SiO2(101) (α-cristobalite, 4.9 single silanols/nm²), band of the Si-O stretch of OH bonded to Si (mixed with the bend of OH bonded to Si; motion of the slab's own bonds; 5 modes per cell) at the reacting site before the step O-H* + Hf(MeCp)2Me(OMe) → O-Hf(MeCp)2(OMe)* + CH4, simulation cell of 1.6 nm²
functional: PBEsol
mean bond length ⟨r⟩ of the stretching bonds: 1.641 angstrom